Calculated properties

Co6Al5Ga3 [Pm, #6] by N12 (remark: doubtful: it includes the strain energy of another functional's geometry) -> enthalpy of formation -0.52 eV per atom
AgGaSTe [Cc, #9], (010) facet, 8.4 Å film by r2SCAN meta-GGA -> valence band maximum below the vacuum level 5.58 eV
Pb4Sn4S2Te3Se3 [P2/m] by revTPSS (remark: doubtful: it includes the strain energy of another functional's geometry) -> enthalpy of formation -0.44 eV per atom
Mg7TiH16 [Fm-3m, #225] by r2SCAN meta-GGA (remark: doubtful) -> electron spin polarization in an energy window around E_F -10.36 %
Sc2InN [Cmcm, #63], (001) facet, 11.2 Å film by PET-OMAD-S (machine-learned potential) -> specific surface energy 1.07 J/m²
Ca2BiF [P2_1/c, #14], (110) facet, 10.6 Å film by DFT-LDA -> theoretical band gap 0.76 eV
AuCu3 [Pmmm, #47], (110) facet, 6.4 Å film by r2SCAN meta-GGA -> theoretical band gap 0.00 eV; vs experiment: bulk AuCu3 (phase not stated): band gap 0 eV (metallic, no gap)
ScHfPt [Pnma, #62], Fe_Pt center, 1 in 8 by r²SCAN+rVV10 -> density of electronic states g(E) within roughly 0.4 eV on either side of the Fermi level 0.702 states/eV per atom
HfZrCS [P6_3mc, #186], neutral Zr_i center, 32-atom cell by HSE06 hybrid DFT -> density of electronic states g(E) within roughly 0.4 eV on either side of the Fermi level 0.244 states/eV per atom
ScAlGe [C2/m, #12], (100) facet, 12.3 Å film by HSE12+SOC -> density of electronic states g(E) within roughly 0.2 eV on either side of the Fermi level 0.376 states/eV per atom
HfZrO [P3m1, #156], (11-20) facet, 4.8 Å film by WC -> density of electronic states g(E) within roughly 0.2 eV on either side of the Fermi level 0.760 states/eV per atom
KSrRhH6 [F-43m, #216], (110) facet, 8.1 Å film by r²SCAN+D3(BJ)-ATM -> specific surface energy 0.55 J/m²
Y2ZnIn [Fm-3m, #225] by r2SCAN meta-GGA -> density of electronic states g(E) within roughly 0.4 eV on either side of the Fermi level 0.609 states/eV per atom
Zr2NbPt9 [P4/mmm, #123], neutral Nb_Zr center, 24-atom cell by HISS -> density of electronic states g(E) within roughly 0.4 eV on either side of the Fermi level 0.554 states/eV per atom
PdAuIn [R-3m, #166], (11-20) facet, 8.8 Å film by GGA-PBEsol -> density of electronic states g(E) within roughly 0.2 eV on either side of the Fermi level 0.346 states/eV per atom
MgZn7Se2Te6 [P1], neutral Se-on-Te antisite (site 5 of 6), 32-atom cell by r²SCAN+rVV10 -> theoretical widest DOS gap near the Fermi level E_F 1.660 eV, theoretical highest occupied to lowest unoccupied eigenvalue gap 1.660 eV
NaBi2 [Fd-3m, #227] by PBEsol+D3 (remark: doubtful) -> density of electronic states g(E) within roughly 0.4 eV on either side of the Fermi level 0.303 states/eV per atom
Fe4NiGa2 [C2/m] by GGA-PBEsol -> V/N 11.4 Å^3/atom
K3FeO2 [P41212] by GW (G0W0@r²SCAN) -> theoretical widest DOS gap near the Fermi level E_F 2.630 eV, theoretical highest occupied to lowest unoccupied eigenvalue gap 2.630 eV
BaCd, slab model of the (110) surface, about 9 Å thick, with Y for the outermost Ba by r2SCAN meta-GGA -> E_vac − E_F 3.40 eV
Sn2Ge5C [P1, #1] by r2SCAN meta-GGA -> a 3.974 Å, unit-cell edge length b 6.805 Å, lattice constant c 6.970 Å, mass density 5.720 g/cm^3, average nearest-neighbor distance 2.287 Å, mean interatomic distance between carbon and its 4 nearest neighbouring atoms 2.163 Å
AgCu7 [Fmmm, #69], Au_Ag center, 1 in 4 by r2SCAN meta-GGA -> a 5.198 Å, unit-cell edge length b 7.219 Å, lattice constant c 10.43 Å, average bond length at the dopant site (12 nearest neighbors) 2.618 Å, ΔV/V (per-atom volumes) 0.152 %
Zr6BiSb [Pm-3] by HSE06 hybrid DFT -> density of electronic states g(E) within roughly 0.4 eV on either side of the Fermi level 1.073 states/eV per atom
RuCoCu2 [P4/mmm] by HSE06 hybrid DFT -> density of electronic states g(E) within roughly 0.2 eV on either side of the Fermi level 0.439 states/eV per atom, electron spin polarization in an energy window around E_F -20.89 %, maximum spin magnetic moment on a single atom 2.163 Bohr magnetons